Computed values

transition-state theory on ωB97M-V//r2SCAN+rVV10 predicts that the reaction O-H* + SiHCl3 → O-SiHCl2* + HCl on methylated amorphous SiO2 as a model for SiOCH, with 2.8 Si–CH3 nm⁻² and 1.4 OH nm⁻² (lateral cell area 1.45 nm², under 10 Pa of gas) (remark: not checked against measurements; one patch of a glass that a learned potential made; the slab may have a lower form) has an Arrhenius activation energy for desorption of the gaseous product at 250 °C of 0.15 eV and a lg(k_des/s⁻¹) for gaseous product desorption, T = 250 °C of 12.5.
transition-state theory on rev-vdW-DF2//r2SCAN+rVV10 gives the reaction OH* + BuSH → SBu* + H2O (BuSH = butanethiol) on β-Si3N4(0001) with 6.0 × 10¹⁴ cm⁻² OH and 6.0 × 10¹⁴ cm⁻² NH (lateral cell area 1.50 nm², under 10 Pa of gas) (remark: not checked against measurements; the slab has a lower form) an Arrhenius activation energy for desorption of the gaseous product at 250 °C of 0.34 eV and a lg(k_des/s⁻¹) for gaseous product desorption, T = 250 °C of 12.8.
transition-state theory on optB88-vdW//r2SCAN+rVV10 predicts that the reaction C3H7Cl2Si* + H2 → C3H8Cl2Si + H* at a full inhibitor layer of trichloro(propyl)silane (bound by Si(nPr)Cl3 + H* → SiC3H7Cl2* + HCl; 2.7 per nm²) on amorphous Al2O3 with 7.2 OH per nm² (1.11 nm² cell, gas at 10 Pa) (remark: r2SCAN+rVV10 missed its lab check on layers' densities and losses; one patch of a glass that a learned potential made; other bonds change too; the slab has a lower form) has an Arrhenius activation energy for desorption of the gaseous product at 250 °C of 1.01 eV and a lg(k_des/s⁻¹) for gaseous product desorption, T = 250 °C of 8.6.
transition-state theory on HSE06-D3(BJ)//r2SCAN+rVV10 gives the reaction OH* + benzotriazole → C6H4N3* + H2O on a-HfO2 (6.7 OH/nm²) (lateral cell area 1.19 nm², under 10 Pa of gas) (remark: not checked against measurements; one patch of a glass that a learned potential made; other bonds change too) an Arrhenius activation energy for desorption of the gaseous product at 250 °C of 1.78 eV and a lg(k_des/s⁻¹) for gaseous product desorption, T = 250 °C of -0.3.